Simulation summary

Calculations on a (100) slab of boron monophosphide (BP) in F-43m, #216 (relaxed 1×1 slab with P and B terminations, thickness 18.1 Å, interlayer spacing at the cut 1.13 Å, outermost P of the P-terminated surface) with r²SCAN (remark: may depend on the slab's thickness) yield an outward displacement from the ideal bulk position of -0.02 Å, a lateral atomic relaxation from the bulk-truncated position of 0.00 Å, a q_Bader of -0.28 e and a d_min(P-B) of 1.958 Å.
Calculations on a (110) slab of aluminium nitride (AlN) in F-43m, #216 (18.5 Å thick slab, relaxed (1×1) surface cell, cleaved between planes 1.54 Å apart, both surfaces terminated by Al and N, Al atom 0.18 Å below the topmost atom) with r²SCAN yield an outward displacement from the ideal bulk position of -0.19 Å, a lateral atomic relaxation from the bulk-truncated position of 0.19 Å, a q_Bader of 2.35 e and a d_min(Al-N) of 1.779 Å.
Calculations on a (110) slab of titanium monoaluminide (TiAl) in P4/mmm, #123 (L1₀ structure, 16.9 Å slab relaxed in the 1×1 cell, cleavage plane between atomic layers separated by 1.41 Å, one face Al-terminated and the other Ti-terminated, outermost Ti atom on the Ti-terminated face) with r²SCAN (remark: r2SCAN probably overstates the clean faces' magnetism) yield an outward displacement from the ideal bulk position of -0.12 Å, a lateral atomic relaxation from the bulk-truncated position of 0.00 Å, a q_Bader of 0.49 e, a nearest-neighbor Ti-Ti distance of 2.688 Å and an atomic magnetic moment of 1.12 Bohr magnetons.
With GGA-PBEsol, we obtain for the non-close-packed step running along [1-100] on the (0001) surface of titanium (Ti) in P6_3/mmc, #194 (average over 8-fold coordinated Ti atoms (neighbors within 3.41 Å) and both alternating single-layer steps on the unreconstructed stepped (1 1 -2 11) surface with 8.0 Å wide terraces) an outward displacement from the bulk position normal to the vicinal surface of -0.21 Å, an average relative bond-length change Δd/d_bulk of -2.0 % and a centroid of the occupied d-projected DOS with respect to E_F of -1.06 eV.
With GGA-PBEsol, we obtain for the [1-210] step (for a miscut toward (10-10)) on the (10-11) surface of cobalt metal (Co) in P6_3/mmc, #194 (average over 8-fold coordinated Co atoms (cutoff 2.92 Å) on the unreconstructed (40-43) vicinal surface, monolayer-high steps, 17.0 Å wide terraces with closely spaced top two planes, PBEsol minimum-energy edge termination with 8-fold coordinated Co as its least coordinated atom) an outward displacement from the bulk position normal to the vicinal surface of -0.07 Å, an average relative bond-length change Δd/d_bulk of -1.0 %, a centroid of the occupied d-projected DOS with respect to E_F of -2.02 eV and an atomic magnetic moment of 1.76 Bohr magnetons.
Calculations on the (0001) surface of SiC in P63mc (wurtzite structure, 20.2 Å slab, relaxed in the 1×1 cell, cut between atomic planes 1.90 Å apart, with Si outermost on one side and C on the other, on the side cut with Si outermost, for the C atom 0.61 Å below the outermost atom) with r²SCAN (remark: may depend on the slab's thickness) yield an outward displacement from the ideal bulk position of 0.01 Å, a lateral atomic relaxation from the bulk-truncated position of 0.00 Å, a q_Bader of -2.73 e, a d_min(C-Si) of 1.878 Å and an atomic magnetic moment of 0.08 Bohr magnetons.
With r²SCAN, we obtain for a (100) slab of boron nitride (BN) in F-43m, #216 (outermost N atom on the N-terminated side of a relaxed B/N-terminated slab, 18.0 Å thick, 1×1 surface cell, interlayer spacing 0.90 Å at the cut) (remark: may depend on the slab's thickness) an outward displacement from the ideal bulk position of -0.11 Å, a lateral atomic relaxation from the bulk-truncated position of 0.11 Å, a q_Bader of -1.28 e, a d_min(N-B) of 1.486 Å and an atomic magnetic moment of 0.36 Bohr magnetons.
With r²SCAN, we obtain for a (0001) slab of indium gallium zinc oxide (InGaZnO4) in R3m, #160 (cation-ordered R3m structure, 17.2 Å slab, relaxed in the 1×1 cell, cut between atomic planes 1.96 Å apart, with O outermost on one side and Ga and O on the other, on the side cut with Ga and O outermost, for the O atom 2.29 Å below the outermost atom) (remark: a lower structure may be missing; may depend on the slab's thickness) an outward displacement from the ideal bulk position of 0.07 Å, a lateral atomic relaxation from the bulk-truncated position of 0.00 Å, a q_Bader of -1.32 e, a d_min(O-Ga) of 1.894 Å and an atomic magnetic moment of 0.00 Bohr magnetons.
Calculations on a kink in the step along [1-11] on the (110) surface of Ta in Im-3m (unreconstructed, from the vicinal (15 10 -3) surface with kinks 10.4 Å apart and terraces 9.1 Å wide, for the Ta atom with 9 neighbours within 3.41 Å) with GGA-PBEsol yield an outward displacement from the bulk position normal to the vicinal surface of -0.21 Å, an average relative bond-length change Δd/d_bulk of -2.5 % and a centroid of the occupied d-projected DOS with respect to E_F of -1.60 eV.
With r²SCAN, we obtain for a (001) slab of copper dialuminide (CuAl2) in I4/mcm, #140 (C16 structure, 16.8 Å slab, relaxed in the 1×1 cell, cut between atomic planes 1.20 Å apart, with Cu outermost on one side and Al on the other, on the side cut with Cu outermost, for the Al atom 1.17 Å below the outermost atom) an outward displacement from the ideal bulk position of 0.24 Å, a lateral atomic relaxation from the bulk-truncated position of 0.74 Å, a q_Bader of 1.10 e and a d_min(Al-Cu) of 2.439 Å.
Calculations on a kink in a step parallel to the [011] direction on the (100) facet of aluminium (Al) in Fm-3m, #225 (stepped and kinked (11 -2 1) surface, not reconstructed, inter-kink distance = 8.5 Å, terrace width = 10.4 Å, at the Al site coordinated by 6 atoms within 3.41 Å) with GGA-PBEsol yield an outward displacement from the bulk position normal to the vicinal surface of -0.15 Å and an average relative bond-length change Δd/d_bulk of -2.7 %.
With r²SCAN, we obtain for the (100) surface of VC in Fm-3m (16.6 Å slab, relaxed in the 1×1 cell, cut between atomic planes 2.07 Å apart, with V and C outermost on both sides, for the V atom 0.18 Å below the outermost atom) an outward displacement from the ideal bulk position of -0.14 Å, a lateral atomic relaxation from the bulk-truncated position of 0.00 Å, a q_Bader of 1.57 e and a d_min(V-C) of 1.918 Å.